At the HSE06@PBE level, NaLi2F3 (Immm) (external pressure of 1.5 GPa) shows a calculated direct gap E_g,dir of 9.956 eV.

At the WC level, TaSi5C3Ge3 (P3m1) (remark: doubtful: it includes the strain energy of another functional's geometry) shows an E_f of 0.32 eV/atom.

According to DFT (LDA), Ge2SiN4 (P21/m) (-0.75% isotropic strain within the (001) plane) has a volume of 11.2 Å³/atom.

At the r2SCAN+D4 level, Cd2BiCl (R3m) shows a DOS near E_F (about ±0.2 eV) of 0.193 states/eV per atom.